Compound & Case & Method & Remark & Lowest-formation-energy charge state with the Fermi level at the valence band edge of amorphous InGaZnO$_{4}$ [e] & Stable charge state with the Fermi level at the conduction band minimum of a-InGaZnO$_{4}$ [e] \\
\hline
interstitial Ga near the interface of amorphous SiO2 on amorphous InGaZnO4 (model 2) & 2.3 Å into the amorphous SiO2 from interface 2, bonded to 4 O at charge +3, bonded to 1 O at charge +1 & DFT-r2SCAN & one site in one model; shallow levels aren't counted; its depth differs with its charge & 3 & 1 \\